DFT results

ZnGaScO4(11-20) in R3m, 4.9 Å film
functional: DFT-r2SCAN
surface energy: 1.42 J/m²

TiW2 in C2/m, (110) surface, 7.8 Å film
functional: EAM (force field)
surface energy: 2.28 J/m²

OsSbSe in P21/c, (100) surface, 11.7 Å film
functional: DFT-PBE
remark: doubtful: it includes the strain energy of another functional's geometry
surface energy: 1.27 J/m²

BaCO3(001) in Pnma, 17.7 Å film
functional: DFT (LDA)
surface energy: 0.65 J/m²

orthorhombic InLiSe2(010), 4.2 Å film
functional: DFT-PBEsol
surface energy: 0.38 J/m²

WTaN2(100) in Imm2, 7.3 Å film
functional: PET-OMat-S (machine-learned potential)
surface energy: 2.19 J/m²

NiPd(11-20) in R-3m, 4.0 Å film
functional: DFT-PBEsol
surface energy: 2.15 J/m²

HfPtSi2 in Pmn21, (010) surface, 5.7 Å film
functional: PET-OMat-S (machine-learned potential)
surface energy: 1.43 J/m²

CuLi2O2(010) in Immm, 5.5 Å film
functional: MACE-MPA-0 (machine-learned potential)
surface energy: 0.67 J/m²

alpha-SnS(010) in Pnma, 8.0 Å film
functional: PET-OMAD-S (machine-learned potential)
surface energy: 0.40 J/m²

B20 NiSi in P213, (001) surface, 13.4 Å film
functional: DFT-r2SCAN
surface energy: 0.86 J/m²

TeO2 in P43212, (001) surface, 11.2 Å film
functional: DFT-PBEsol
surface energy: 0.22 J/m²

AlInNSb(11-20) in R3m, 3.9 Å film
functional: DFT-PBE
surface energy: 0.21 J/m²

α-PbO2-type GeO2(010) in Pbcn, 5.4 Å film
functional: rigid-ion Morse (force field)
surface energy: 1.32 J/m²

CsTlP2S6 in Imm2, (100) surface, 14.2 Å film
functional: MACE-MPA-0 (machine-learned potential)
surface energy: 0.07 J/m²

Sn4PbTe5(110) in I4/mmm, 9.7 Å film
functional: RPBE
surface energy: 0.14 J/m²

hcp Co(0001) in P63/mmc, 6.0 Å film
functional: MACE-MPA-0 (machine-learned potential)
surface energy: 2.27 J/m²
experimental value: Co (β (HCP), P63/mmc): mean surface energy 2.1 J/m²

MnP-type PdSi(010) in Pnma, 3.5 Å film
functional: DFT-PBEsol
remark: doubtful: it includes the strain energy of another functional's geometry
surface energy: 1.45 J/m²

zinc-blende GaAs(110), 22.0 Å film
functional: revPBE
remark: doubtful: it includes the strain energy of another functional's geometry
surface energy: 0.47 J/m²
experimental value: surface energy 0.76 J/m² ((110) face, fracture surface energy)

AgCo(10-10) in R-3m, 5.5 Å film
functional: PET-OMat-S (machine-learned potential)
surface energy: 1.06 J/m²

rutile VO2 in P42/mnm, (001) surface, 4.3 Å film
functional: PET-OMat-S (machine-learned potential)
surface energy: 1.67 J/m²

La2Si3N4O3 in P-421m, (100) surface, 3.9 Å film
functional: DFT-PBEsol
surface energy: 1.61 J/m²

InSb in Imm2, (100) surface, 16.8 Å film
functional: DFT-PBE
remark: doubtful: it includes the strain energy of another functional's geometry
surface energy: 0.29 J/m²

AlNb2C MAX phase(10-10) in P63/mmc, 10.7 Å film
functional: DFT-PBEsol
surface energy: 3.11 J/m²

Cr2SbTe(11-20) in P-6m2, 6.0 Å film
functional: PET-OMat-S (machine-learned potential)
surface energy: 0.71 J/m²

Cr2CO(11-20) in P-6m2, 8.2 Å film
functional: revPBE
remark: doubtful: it includes the strain energy of another functional's geometry
surface energy: 1.69 J/m²

Hf2PtCu in P4/mmm, (110) surface, 9.4 Å film
functional: RPBE
remark: doubtful: it includes the strain energy of another functional's geometry
surface energy: 1.45 J/m²

Pd3Na(100) in I4/mmm, 5.9 Å film
functional: PET-OMat-S (machine-learned potential)
surface energy: 0.86 J/m²

B2 KCl(110), 13.6 Å film
functional: DFT-PBE
surface energy: 0.18 J/m²
experimental value: KCl (Fm-3m): mean surface energy 0.11 J/m² (298 K)

Ru2ZnSi in P4/mmm, (110) surface, 6.2 Å film
functional: DFT-PBEsol
surface energy: 2.19 J/m²

Pt2Mo-type Ni2V(100) in Immm, 5.1 Å film
functional: MEAM (force field)
surface energy: 2.42 J/m²

ordered Mg0.25Zn0.75O(11-20) in P3m1, 8.2 Å film
functional: PBEsol+D3(BJ)
remark: doubtful: it includes the strain energy of another functional's geometry
surface energy: 1.57 J/m²